DFT results

compound & space group & theory & result \\
\hline
LaLu2Cu & P4mm & SevenNet-l3i5 (machine-learned potential) & minimum optical phonon frequency ω_min at the Γ point (imaginary modes negative) 44.49 cm⁻¹ \\
I3PZn3 & #6 & DFT-r2SCAN & minimum optical phonon frequency ω_min at the Γ point (imaginary modes negative) 38.70 cm⁻¹; average electronic part of the relative permittivity 5.382; mean long-wavelength refractive index 2.320 \\